DFT results

An O atom (neighbours Ga at 1.84 Å (which has 4 O), Zn at 1.85 Å (3 O), Zn at 1.90 Å (3 O); 2.82 Å from the defect) at an O vacancy (charge 0; the missing O was bonded to 1 In and 3 Zn; nearest metals Zn at 1.8 Å, In at 1.9 Å, Zn at 2.3 Å and Zn at 2.7 Å) in underdense amorphous InGaZnO4 of density 5.24 g/cm³ (1 eV broadening applied, energy calibrant: measured ZnO peak) was studied in LAK with a full core hole on r2SCAN geometries (remark: such values missed their lab check; a learned potential made the glass), where its oxygen K-edge XAS onset (0.25 Mb cross-section threshold) equals 532.08 eV, its center of mass of the O K-edge XAS spectrum between 528 and 548 eV equals 538.65 eV, its energy position of peak 1 of 4 in the O K-edge X-ray absorption near-edge structure equals 534.6 eV, its position of the 2nd of 4 oxygen K-edge absorption peaks equals 540.7 eV, its E_peak (O K-edge absorption, peak 3 of 4) equals 543.0 eV and its E_peak (O K-edge XAS, peak 4 of 4) equals 545.4 eV.
An O atom (neighbours In at 2.19 Å (which has 5 O), In at 2.21 Å (5 O), In at 2.23 Å (6 O), In at 2.34 Å (5 O)) in indium zinc oxide (amorphous, 5 In per 1 Zn) (melt-quench model no. 4, without defects, 1 eV smearing, energy calibration from the experimental ZnO peak position) was studied in r2SCAN with half a core hole (remark: such values missed their lab check; a learned potential made the glass), where its oxygen K-edge XAS onset (0.25 Mb cross-section threshold) equals 531.08 eV, its center of mass of the O K-edge XAS spectrum between 528 and 548 eV equals 538.13 eV, its energy position of peak 1 of 3 in the O K-edge X-ray absorption near-edge structure equals 532.8 eV, its position of the 2nd of 3 oxygen K-edge absorption peaks equals 536.9 eV and its E_peak (O K-edge absorption, peak 3 of 3) equals 540.5 eV.